Calculated properties

Compound  Symmetry  System  Functional  Result
Ba2MgGe2O7  #113  Cl atom occupying an O lattice site (next to 1 Ge), 1/14 substitution  AM05  calculated largest gap near EF 2.681 eV; calculated energy gap between occupied and unoccupied states 0.028 eV
Nb2CoAl3  -  film with its surfaces parallel to the (10-10) planes, film thickness ~13 Å, plane indexed on the ordered lattice, Ti replacing the outermost Al atoms  HSE06  DOS within ~0.2 eV of EF 0.341 states/eV per atom
MnRhP  #62  (001) slab, slab thickness = 3.5 Å  PBEsol+DMFT  largest lasting magnetic moment of any d shell in the paramagnetic regime 3.742 Bohr magnetons; largest instantaneous d-electron local moment 3.854 Bohr magnetons
RuN2  Pnnm  -  PET-OMAD-S (machine-learned potential)  enthalpy of formation 0.1 eV per atom